Simulation summary

Within HSE06@PBE, YGa2AlN4 (No. 6) (biaxially strained by -2.4% in the (001) plane, cell otherwise fixed) is found to have a theoretical band gap Eg of 3.16 eV. Na2KIrF6 (No. 225) was studied in DFT (PBEsol), where its theoretical density equals 3.807 g/cm3, its ⟨dNN⟩ equals 2.264 Å, its lattice parameter a equals 8.805 Å and its mean Ir-site bond distance (CN = 6) equals 1.999 Å. Within PET-MAD-S 1.6+D3(BJ) (machine-learned potential), InGaAs2 (P3m1) (on the lattice of InGaP2) (remark: without LO-TO splitting) is found to have a highest phonon wavenumber at q = 0 (without LO–TO splitting) of 291 cm^-1. Within r2SCAN+rVV10, HfS3 (No. 11) (+3% (001) biaxial strain) (remark: doubtful) is found to have a hole effective mass (harmonic mean over directions) of 1.332 mₑ. Within MACE-MPA-0 (machine-learned potential), SrZn2As2 (P-3m1) is found to have an atomic volume of 23.0 Å^3/atom. RbCaBr2I (No. 51) was studied in PBEsol+D3(BJ), where its atomic volume equals 36.8 Å^3/atom. CoPt2Cu2 (No. 160) (uniaxially strained by -1.5% along [11-20]) was studied in DFT (PBEsol), where its net magnetization equals 0.39 μB/atom. Within PBE+D3(BJ), ordered In0.75Ga0.25Te (No. 156) is found to have a theoretical band gap Eg of 0.15 eV. Within DFT (PBE), Sr2RuTiO6 (No. 123) (-0.8% (001) biaxial strain) (remark: doubtful) is found to have a largest local magnetic moment (spin contribution) of 0.478 μ_B. Within DFT-LDA, Sr2In2AlPb (P3m1) is found to have an atomic volume of 28.0 Å^3/atom. Within HSE06@PBE, Ag2TaNbO6 (No. 5) is found to have a theoretical minimum vertical band gap of 3.043 eV. ordered Sn0.125Ge0.875O (No. 8) was studied in r2SCAN+rVV10, where its hole effective mass (harmonic mean over directions) equals 0.475 mₑ. Pb3Zn3S5Te (No. 156) was studied in DFT-LDA, where its theoretical band gap Eg equals 0.00 eV. CoAg (No. 187) (-2% (11-20) biaxial strain) was studied in DFT (PBEsol), where its net magnetization equals 0.84 μB/atom. Within GFN1-xTB (tight binding), SiGe (Cm) (+0.8% uniaxial strain along [010]) (remark: doubtful) is found to have an effective mass of electrons of 0.32 mₑ. Within DFT (PBEsol), CdCrSi (C2) (on the lattice of PbCrSi) (remark: doubtful) is found to have an electronic DOS in a window of about ±0.2 eV centered on the Fermi energy of 0.615 states/eV per atom, a spin polarization around the Fermi energy of -20.01 % and a largest local magnetic moment (spin contribution) of 1.498 μ_B. ordered Hf0.5Zr0.5O2 (No. 7) (-1.5% (001) biaxial strain) was studied in GLLB-SC (remark: doubtful), where its effective mass of electrons equals 2.27 mₑ. Within PET-OMat-S (machine-learned potential), InGaPSb (No. 160) is found to have a heat of formation of -0.20 eV atom⁻¹. Within HSEsol, a sheet of CdI2 (+2% biaxial strain in its plane) is found to have an E_vac − E_CBM of 3.62 eV. Ba2CaTi3O9 (No. 123) was studied in rigid-ion Morse (force field), where its lowest ω_opt(Γ) (< 0 if imaginary) equals 92.53 cm^-1. Within DFT (PBEsol), InGaAl4N6 (No. 156) (external pressure of 7.5 GPa) is found to have a lattice parameter a of 3.145 Å, a cell length c of 15.38 Å, a theoretical density of 4.745 g/cm3, a ⟨dNN⟩ of 1.892 Å, a shortest center-to-vertex distance in the N coordination polyhedron of 1.851 Å and a longest N bond length in the first coordination shell of 2.043 Å. Within vdW-DF, a sheet of WMoS4 (+2% uniaxial strain in its plane, at right angles to a shortest lattice vector) is found to have an E_vac − E_CBM of 4.48 eV. Within MACE-MPA-0 (machine-learned potential), In6PAs2Sb3 (Cm) is found to have a lowest ω_opt(Γ) (< 0 if imaginary) of 13.77 cm^-1. Pb2MnZnO4 (No. 123) was studied in DFT (PBE) (remark: not the ground state; doubtful), where its electronic DOS in a window of about ±0.4 eV centered on the Fermi energy equals 0.373 states/eV per atom. Within PET-OMat-S (machine-learned potential), YSc4N5 (No. 87) is found to have a bulk modulus K of 183 GPa. Within DFT (PBE), Sr5Si3 (No. 140) (biaxially strained by +1.5% in the (001) plane, cell otherwise fixed) (remark: doubtful) is found to have an electronic DOS in a window of about ±0.4 eV centered on the Fermi energy of 0.485 states/eV per atom. Sc3YN (No. 221) was studied in MACE-MPA-0 (machine-learned potential), where its bulk modulus K equals 63 GPa. TaPtSi (No. 216) (external pressure of 16 GPa) was studied in DFT (PBE), where its atomic volume equals 16.8 Å^3/atom. ordered WS1.5Se0.5 (No. 164) (P-3m1 chemical order, 5% hetero-pairs) was studied in LDA (VWN) (remark: doubtful: it includes the strain energy of another functional's geometry), where its energy per atom referenced to the P3m1 atomic arrangement equals 1.123 meV/atom. Within r2SCAN meta-GGA, TiGeO4 (No. 113) (-2.25% (001) biaxial strain) is found to have a strain perpendicular to the (001) plane of 1.684 %. Within DFT (PBEsol), Au3In5Sn3Sb (No. 38) (+1.5% (001) biaxial strain) is found to have a longest Sb bond length in the first coordination shell of 3.157 Å and a strain perpendicular to the (001) plane of -1.849 %. TaNbO5 (Immm) (at 3 GPa) was studied in GLLB-SC, where its theoretical band gap Eg equals 4.02 eV.